compound & case & theory & ground-state q$_{Bader}$(Mo) [e] & Bader charge on Mo in the core-hole state, including the charge of the hole [e] \\
\hline
Mo(110) slab with a p(2×1) array of O adatoms in threefold-coordinated hollows (½ monolayer) & surface Mo atom (bonded to 2 O and 10 Mo, and to N of the adsorbate; 1.1 Å below the adsorbate-free surface's top heavy atom) beside intact adsorbed Sn(NMe2)4, adsorption density 0.89 nm⁻² & r2SCAN on r2SCAN+rVV10 geometries & 0.66 & 0.20 \\